Computed values

At the DFT (LDA) level, 1L SnGeSSe (SnS-type, top Ge/Se, bottom Sn/S) (in a form that is relaxed from a start with the two planes slid opposite ways, and the metals close together between the chalcogens, on the polar form's lattice) (remark: not checked against measurements) shows a relative energy (polar phase set to zero) of 288.01 meV per 4-atom cell.